compound & symmetry & case & observed & theory & remark & result \\
\hline
LiF (lithium fluoride) & No. 225 & (110) surface plane, thickness t = 10.1 Å & LiF (Fm-3m): ionisation energy = 12 eV (photoemission threshold, Eg + Ea) & rSCAN & - & ionization potential 7.59 eV \\
La2Y2ScAl3O12 & P-4 & - & - & DFT (PBEsol) & - & direction-averaged hole mass mh (harmonic mean) 1.078 m₀ \\
MnFe6 & No. 12 & - & - & MACE-MPA-0 (machine-learned potential) & without LO-TO splitting & top zone-centre optical mode 165 cm^-1 \\
Hg2ZnS2Se(11-20) surface & No. 156 & thickness t = 8.3 Å & - & HSE06+D4 & - & calculated energy gap 1.78 eV \\
stishovite (silica) & - & - & - & DFT (PBEsol) & - & maximum zone-centre vibrational frequency of the computational cell 924.4 cm^-1 \\
LuAuSn & F-43m & (110) surface, 7.0 Å film & - & DFT (PBEsol) & - & mean nearest-neighbour distance 2.819 Å; film thickness measured between the outermost atomic centers 4.956 Å; minimum distance between any two atoms 2.780 Å \\
InGaNSb & No. 156 & - & - & DFT (PBEsol) & - & near-Fermi-level density of states (DOS, window half-width ≈ 0.2 eV) 0.215 states/eV per atom; mean Fermi velocity ⟨vF⟩ 4.419 10⁵ m/s \\
ordered Cd0.6Hg0.4Te & No. 160 & Ga atom occupying a Cd lattice site (site 3 of 3), 11.1% Ga doping & - & DFT (PBE) & - & calculated energy separation between the highest filled and lowest empty states 0.000 eV \\
γ-TiCu(001) surface & - & thickness t = 5.9 Å & - & DFT-LDA & - & near-Fermi-level density of states (DOS, window half-width ≈ 0.2 eV) 2.361 states/eV per atom \\
rocksalt potassium hydride(110) surface & - & thickness t = 4.0 Å & - & LAK & - & ionization potential 3.75 eV \\
ordered WGe0.75Si1.25 & No. 38 & neutral Si on the W site (next to 2 Ge and 8 Si), pure-element reservoirs, 24-atom supercell & - & r²SCAN+SOC & doubtful: it includes the strain energy of another functional's geometry & E_f 4.74 eV \\
BaMg2Bi2 & P-3m1 & neutral Bi vacancy, under +1.5% of biaxial strain in the (0001) plane, 30-atom cell & - & DFT (PBE) & - & mean outward relaxation of the nearest neighbours around the defect -0.131 Å; largest displacement magnitude among host-lattice atoms 0.349 Å \\
Nb2N (diniobium nitride) & No. 164 & - & - & RPBE & - & near-Fermi-level density of states (DOS, window half-width ≈ 0.4 eV) 0.459 states/eV per atom \\
ordered InP0.5Sb0.5(11-20) surface & No. 156 & thickness t = 4.4 Å & - & DFT (PBE) & - & ionization potential 5.21 eV \\
BiSb3Se2Te4 & - & isolated sheet & - & DFT (PBE) & - & ionization potential 4.97 eV \\
PdSe2 & Pa-3 & neutral Se vacancy, 24-atom cell & - & DFT (PBEsol) & - & near-Fermi-level density of states (DOS, window half-width ≈ 0.4 eV) 0.586 states/eV per atom \\